* ZrNbSi₂As₂ in P4mm: PET-OMAD-S (machine-learned potential) elastic stiffness c44 74.83 GPa, VRH Poisson's ratio 0.240, vL (polycrystal) 6.234 km/s, transverse acoustic velocity vT in polycrystalline form 3.644 km/s, elastic Debye temperature θD 470.5 K
* Mg₃Zn₄S₅Se₂ in R3m: MACE-MPA-0 (machine-learned potential) elastic stiffness c44 17.97 GPa, VRH Poisson's ratio 0.325, vL (polycrystal) 5.030 km/s, transverse acoustic velocity vT in polycrystalline form 2.562 km/s, elastic Debye temperature θD 302.5 K